DFT results

CaYPt2 (P4/mmm), (110) surface, 4.9 Å film by r²SCAN => density of states within about 0.2 eV of the Fermi energy 0.486 states/eV per atom
Mn11Si5 (Pm-3m) by r²SCAN+rVV10 => density of states within about 0.4 eV of the Fermi energy 0.604 states/eV per atom, near-EF spin polarization -55.32 %, largest atomic spin magnetic moment 1.743 μ_B
NbFeNi2 (I4/mmm), (100) surface, 5.4 Å film by PBEsol+SOC => surface energy γ 2.8 J m⁻²
ZnCu4Ni4 (I4/mmm) by r²SCAN => density of states within about 0.4 eV of the Fermi energy 0.933 states/eV per atom
Pd3Sn (I4/mmm), (100) surface, 4.1 Å film by r²SCAN => density of states within about 0.2 eV of the Fermi energy 0.523 states/eV per atom
FeCo4Ni4 (I4/mmm) by LDA => net magnetization 1.3 μB per atom
Si2Se (Cmcm), two-dimensional structure, 2L by HSE06 => CBM depth below vacuum 4.5 eV
AlIn3N4 (P3m1), lead incorporated on the indium sublattice (site 1 of 6), 1 out of 18 by rVV10 (remark: doubtful: it includes the strain energy of another functional's geometry) => ΔE_sub 1.8 eV
SnCaSr, film, in (110) orientation,, about 11 Å thick, with lead in place of the outermost calcium by HSE06 => valence band maximum below the vacuum level 3.7 eV
Ba2SiTeS3 (Cc) by SCAN (remark: doubtful: it includes the strain energy of another functional's geometry) => ΔEf -1.7 eV per atom
In4Ag2Au3 (P3m1), (11-20) facet, 9.0 Å slab by vdW-DF3-opt1 => vacuum work function 4.5 eV
Rb2TeSeS4 (P1) by r²SCAN => shear sound speed (polycrystalline) 1.435 km s⁻¹, Debye temperature ΘD from the average sound velocity 151.1 K
SnCdAg2S2Se2 (P1) by PET-OMAD-S (machine-learned potential) => bulk modulus B0 52 GPa
AgCaSr (I4mm), (110) facet, 10.7 Å slab by GGA-PBEsol => surface energy γ 0.5 J m⁻²
Ag2ClBr (I-42d) by HSE06 => calculated minimum direct band gap 2.409 eV
fergusonite NbGdO4, tellurium incorporated on the niobium sublattice, 1 out of 4 by GGA-PBEsol (remark: doubtful) => total magnetic moment per cell 29 μ_B
Sc2Ir3Rh3B4 (P2/m), Au substituting for Rh (site 1 of 3), 1 in 6 by GGA-PBEsol => ΔE_sub 1.7 eV
Zn2Cd2MgSe5 (R3m), (11-20) facet, 8.3 Å slab by BLYP => valence band maximum below the vacuum level 5.6 eV
RhSrO6At (P312), neutral strontium self-interstitial, relative to the pure elements, supercell of 27 atoms by GGA-PBEsol => ΔEf -2.8 eV
Rh2LaSbAs (P4/nmm) by vdW-DF-C09 (remark: doubtful: it includes the strain energy of another functional's geometry) => ΔEf -0.9 eV per atom
Ga4AgCu3O8 (R-3m) by MACE-MPA-0 (machine-learned potential) => cell volume per atom 12 Å^3/atom
Ti3Hf3Ge2Si (P31m) by HSE06 => density of states within about 0.4 eV of the Fermi energy 0.409 states/eV per atom
hexagonal Sb2Te (P-3m1), lutetium incorporated on the antimony sublattice (site 1 of 3), 1 out of 24 by r²SCAN-L => density of states within about 0.4 eV of the Fermi energy 0.247 states/eV per atom
Sr8Sb5S (I-4) by r²SCAN => unit-cell edge length a 9.837 Å, cell parameter along the c axis 10.00 Å
Hg3Y (P6_3/mmc), gold incorporated on the mercury sublattice, 1 out of 18 by r²SCAN => unit-cell edge length a 6.594 Å, cell parameter along the c axis 4.894 Å, ⟨dNN⟩ (dopant site, 12-fold coordination) 3.179 Å, per-atom volume change ΔV/V0 -0.670 %
ZrAg2In (Fm-3m), (110) surface, 9.5 Å film by r²SCAN => density of states within about 0.2 eV of the Fermi energy 0.631 states/eV per atom
RuWTa4 (P4/mmm), (110) facet, 9.0 Å slab by HSE06 => density of states within about 0.2 eV of the Fermi energy 0.547 states/eV per atom
α-MoNiO4 (C2/m), selenium incorporated on the molybdenum sublattice (site 2 of 2), 1 out of 4 by LDA+U => total magnetic moment per cell 8 μ_B, largest atomic spin magnetic moment 1.701 μ_B
tetragonal SiS2, ruthenium incorporated on the silicon sublattice, 1 out of 8 by r²SCAN => absorption edge at α = 10 μm⁻¹ 2.290 eV, optical reflectance for 589 nm light 23.86 %, RI at 589 nm 2.899, 589 nm extinction coefficient 0.162, RI at 193 nm 2.534, 193 nm extinction coefficient 1.685
Mo3Hf (Immm) by r²SCAN+SOC => density of states within about 0.4 eV of the Fermi energy 0.633 states/eV per atom
Pt2SSe2Te (Cm) by LDA (remark: doubtful: it includes the strain energy of another functional's geometry) => ΔEf -0.3 eV per atom
IrNb2Ta (P4_2/mmc) by LDA => density of states within about 0.4 eV of the Fermi energy 0.719 states/eV per atom